With HSE06 hybrid DFT, we obtain for N at the O position in sapphire (Al$_{2}$O$_{3}$) (charge 0, spin 1/2, about C2 symmetry, nucleus: Al with 5 O at 1.86 to 2.00 Å and 1 N at 1.89 Å, 1.89 Å from the atom with the most spin, mean of 2 alike) (remark: the isotropic part lacks core polarization) a principal ²⁷Al hyperfine coupling of smallest magnitude of -16.9 MHz, an intermediate-magnitude principal component of A(²⁷Al) of -21.9 MHz and a largest-magnitude principal component of A(²⁷Al) of -22.1 MHz.